crystal, system, functional, height of Ag above the clean surface's top atoms [Å], displacement of Ag from the lattice site [Å], distance from Ag to the nearest Si [Å], distance from Ag to the nearest Ti [Å], Bader charge of Ag [e], largest displacement of a host atom [Å]
single Ag_Ti substitutional defect in the first atomic layer of C54-TiSi2(131) with mixed Si/Ti termination, a < b < c setting, rev-vdW-DF2, -0.22, 0.18, 2.58, 2.98, -0.32, 0.22
Ag in place of one Ti atom 3.1 Å below the Si/Ti-terminated TiSi(210) surface, axes b < c < a, rev-vdW-DF2, -2.87, 0.28, 2.60, 2.86, -0.30, 0.28